First-principles data

compound, space group, system, method, remark, result
monoclinic ZrO2, P21/c, interstitial Ni, G0W0 from r2SCAN + r2SCAN relaxation energies, a lower state may be missing; less sure for a partly filled d or f shell; the host's gap may be too narrow; not converged with the cell's size; not checked against measurements, trap level Et − Ev (2+/3+) 0.62 eV; trap level Et − Ev (+/2+) 2.84 eV; trap level Et − Ev (0/+) 3.95 eV
"HCl/ZrN(100), clean surface", -, "coverage 0.73 per nm², reacted: split into Cl (on Zr) and H (on Zr), 1 Cl-H bond opened", vdW-DF2, the same calculation in r2SCAN+rVV10 missed its lab check, energy change on reactive adsorption of the gas-phase molecule (negative if exothermic) -2.85 eV
clean W(110), -, "methoxo(methyl)bis(methylcyclopentadienyl)hafnium adsorbed on a full inhibitor layer of (dimethylamino)trimethylsilane (bound by SiMe3(NMe2) → SiC5H14N* + ½ H2; 2.0 per nm²), less one molecule per cell,, 1.48 nm² cell", r2SCAN+rVV10, -, "shortest distance from the molecule's C to the surface's W 2.13 angstrom; z(Hf, precursor) − z(top heavy atom, undisturbed layer) -0.4 angstrom; net QTAIM (Bader) charge of the adsorbed species -1.29 e"
gas-phase reaction TaBr₅ + HI → TaBr₄I + HBr, -, -, transition-state theory with Eckart tunneling on ωB97M-V//ωB97X-D3(BJ), this method missed its lab check on rates, log10 of the reaction efficiency k/k_coll at 100 °C in the high-pressure limit -8.0; log10 of the reaction efficiency k/k_coll at 200 °C in the high-pressure limit -7.1; log10 of the reaction efficiency k/k_coll at 300 °C in the high-pressure limit -6.6; log10 of the reaction efficiency k/k_coll at 400 °C in the high-pressure limit -6.1
4H-carborundum, P6₃mc, "nearest-neighbor P_C–V_C pair, 4H polytype, charge 0, spin 1/2, on the hexagonal site of C and the quasi-cubic site of C, about Cs symmetry, nucleus: Si with 4 C at 1.88 to 1.89 Å, 3.11 Å from the atom with the most spin, mean of 2 alike", r2SCAN on HSE06 geometries, this charge is never the stable one; the isotropic part lacks core polarization, ²⁹Si isotropic hyperfine coupling constant -9.99 MHz; axial spin-dipolar term b of the ²⁹Si A-tensor (A∥ = a_iso + 2b) -0.74 MHz
"tBuCOOH adsorbed on amorphous Si2N2O with 1.7 NH2, 3.4 OH and 3.4 NH per nm²", -, "coverage 0.85 per nm², intact", r2SCAN+rVV10, "one small patch, and a learned potential made the glass; the surface is metastable, as it has a lower form", "shortest O-H···N hydrogen bond length, from adsorbate H to acceptor N 1.65 angstrom; maximum change in O–H bond length upon adsorption 0.060 angstrom; maximum change in C–O bond length upon adsorption -0.035 angstrom"
"Si(100)-(2×1), with one OH and one H on each dimer, and every OH on the same side of the row", -, "surface O atom (bonded to H and Si, and to Al of the adsorbate; donating an H bond to O; level with the adsorbate-free surface's top heavy atom) beside intact adsorbed AlMe3, coverage 0.85 per nm²", r2SCAN ΔSCF on r2SCAN+rVV10 geometries, "its lab check passed, but had no case like this; at best metastable, as a reacted form is lower", "O 1s binding energy (referenced to the vacuum level of the adsorbate-free surface, calibrated to one measured line) 537.37 eV"
aqueous reaction H3PO4 + Ga(OH)2(OGa(OH)2(H2O))(H2O) → P(O)(OH)2(OGa(OH)2(H2O)) + Ga(OH)3(H2O), -, "undissociated molecules at 1 mol/L in pure water, no explicit solvent", ωB97M-V/SMD//B3LYP-D4, checked against only a few measurements, Gibbs free energy of reaction at 25 °C 1.1 kJ/mol; electronic energy change of the reaction -0.1 kJ/mol